DFT results

LDA on r2SCAN+rVV10 geometries run on (100)-cut slab of B1-ZnO (Fm-3m) with 8 cationic layers and vacuum on both sides, 2×2 cell, with 2 H2O taken up on each face per 36 Å² cell (remark: not checked against measurements) finished: energy with respect to bulk wurtzite (P63mc) and gas-phase H2O at 0 K = 223.1 meV per cation, parent bulk energy referenced to wurtzite (P63mc) = 216.6 meV per cation